## YGa2 in P6/mmm, (10-12) surface
r2SCAN meta-GGA results
surface energy: 1.39 J/m2

## (123)-oriented tetragonal HgZnSnS4 surface in I-4, #82
r²SCAN+rVV10 results
remark: perhaps lowered by a distortion
surface energy: 0.57 J/m2

## (112)-oriented tetragonal ZrNi2Al4Si surface in I4/mmm, #139, spin-restricted
r²SCAN+rVV10 results
surface energy: 1.94 J/m2

## (101)-oriented tetragonal LaSnF surface in P4/nmm, #129
r2SCAN meta-GGA results
surface energy: 0.40 J/m2

## (11-21)-oriented hexagonal KLiO2 surface in P63/mmc, #194
r2SCAN meta-GGA results
surface energy: 0.31 J/m2

## (121)-oriented tetragonal MgAu2O4 surface in I41, #80
r2SCAN meta-GGA results
remark: may be polar
surface energy: 1.33 J/m2

## (111)-oriented orthorhombic Hf2Si3 surface in Pmmn, #59
r²SCAN+rVV10 results
surface energy: 1.89 J/m2

## (105)-oriented tetragonal CsZn2Sb2 surface in I4/mmm, #139
r2SCAN meta-GGA results
surface energy: 0.33 J/m2

## (0001)-oriented rhombohedral Pb12Bi2Se15 surface in R-3m, #166
r²SCAN+rVV10 results
surface energy: 0.15 J/m2

## (331)-oriented cubic HfZrRu2 surface in Fm-3m, #225
r2SCAN meta-GGA results
surface energy: 2.57 J/m2

## (10-10)-oriented hexagonal W2IrN surface in P-6m2, #187
r2SCAN meta-GGA results
surface energy: 3.06 J/m2

## Sr4BiSbTe in I212121, (010) surface, another cut
r²SCAN+rVV10 results
remark: may be polar
surface energy: 0.84 J/m2

## (11-20)-oriented rhombohedral Sr6ScGa(BO3)6 surface in R-3, #148
r2SCAN meta-GGA results
surface energy: 1.03 J/m2

## (01-13)-oriented trigonal Cs7Ag4 surface in P-3m1, #164
r2SCAN meta-GGA results
surface energy: 0.12 J/m2

## GeTe3 in P4/mmm, (103) surface
r²SCAN+rVV10 results
remark: perhaps lowered by a distortion
surface energy: 0.27 J/m2

## (103)-oriented orthorhombic Y2HfS5 surface in Pnma, #62
r²SCAN+rVV10 results
surface energy: 0.89 J/m2

## (110)-oriented cubic BiRhTe surface in P213, #198
r²SCAN+rVV10 results
surface energy: 1.17 J/m2

## (0001)-oriented trigonal CsScP2Se6 surface in P312, #149, terminated at a different atomic plane
r2SCAN meta-GGA results
remark: perhaps lowered by a distortion
surface energy: 0.39 J/m2

## (0001)-oriented hexagonal MgBeBN surface in P63/mmc, #194
r2SCAN meta-GGA results
surface energy: 1.62 J/m2

## (01-15)-oriented rhombohedral LiVO3 surface in R3c, #161
r2SCAN meta-GGA results
surface energy: 0.79 J/m2

## (101)-oriented tetragonal Be2GeS4 surface in I-42m, #121
r²SCAN+rVV10 results
surface energy: 0.57 J/m2

## (100)-oriented orthorhombic LiAgBi2O4 surface in Iba2, #45
r²SCAN+rVV10 results
surface energy: 0.68 J/m2

## Zr6Ti2Re in R-3, (11-23) surface
r2SCAN meta-GGA results
surface energy: 1.76 J/m2

## (110)-oriented tetragonal Ag2CuTaTe4 surface in P-42m, #111
r2SCAN meta-GGA results
surface energy: 0.41 J/m2